Calculated properties

At the the filling of voids (r2SCAN+rVV10) level, Li₂SnSe₃ (Cc) (element: H) shows an incorporated H content x (atoms/f.u.) of 1.
According to the filling of voids (a learned potential's choice of filling), double perovskite Ba2MgWO6 (Fm-3m) (element: H) has an incorporated H content x (atoms/f.u.) of 8.